We ran HSE03 on a (110)-oriented slab of RaTe (about 13 Å thick, with Sr for the outermost Ra) and found that its ionization energy is 4.54 eV. We ran DFT-r2SCAN on a (010)-oriented slab of BeZnS2 (about 12 Å thick ({10-10} on the underlying hexagonal axes)) and found that its ionization energy is 6.22 eV. We ran DFT-r2SCAN on a sheet of Pt3S2Te3Se (remark: doubtful) and found that its ionization energy is 5.16 eV. We ran r2SCAN+D3(BJ) on a (100)-oriented surface of Sr2CuGe2O7 [No. 113] (8.3 Å film) and found that its ionization energy is 4.45 eV. When a nanosheet of Hf4VS8Se2 [No. 8] (1 layer) is calculated with r2SCAN+D3(BJ) (remark: doubtful: the reference from which the result counts may be unsound), the ionization energy is 6.27 eV. We ran DFT-r2SCAN on the (110) surface of KIn2ClBr2 [I4/mmm] (6.4 Å film) and found that its ionization energy is 5.14 eV. We ran r2SCAN+D3(BJ)-ATM on the (100) surface of ScSeS [P21] (7.4 Å film) (remark: doubtful: the cells may differ in a second way, such as a distortion that only some of them made, so their differences needn't come from the stated change) and found that its ionization energy is 5.12 eV. We ran HISS+SOC on a nanosheet of Pt3Se4Te2 [No. 8] (1 layer) (remark: doubtful: this k-mesh is coarse for a metal) and found that its ionization energy is 5.26 eV. When a (010)-oriented surface of SrO2 [No. 15] (5.7 Å film) is calculated with DFT-r2SCAN, the ionization energy is 2.84 eV. When the (11-20) surface of Rb3K2AgSb2 [R-3m] (9.1 Å film) is calculated with DFT-r2SCAN, the ionization energy is 2.75 eV. When the (100) surface of LaCoN3 [P-1] (4.0 Å film) is calculated with DFT-HSE06, the ionization energy is 3.92 eV. We ran DFT (LDA) on a (11-20)-oriented surface of SrTiF6 [No. 166] (3.6 Å film) and found that its ionization energy is 9.19 eV. We ran DFT-PBEsol on a (010)-oriented surface of Mg5CdS6 [No. 12] (16.6 Å film) and found that its ionization energy is 4.89 eV. We ran HISS+SOC on the (100) surface of Sb2OS2 [Cmc21] (5.8 Å film) (remark: doubtful: the cells may differ in a second way, such as a distortion that only some of them made, so their differences needn't come from the stated change) and found that its ionization energy is 5.91 eV. When a (010)-oriented slab of KLi2Sb (about 14 Å thick (on the ordered crystal's own axes)) is calculated with WC, the ionization energy is 3.04 eV. We ran DFT-HSE06 on a (010)-oriented surface of MgCdZnTe3 [No. 44] (8.9 Å film) and found that its ionization energy is 5.95 eV.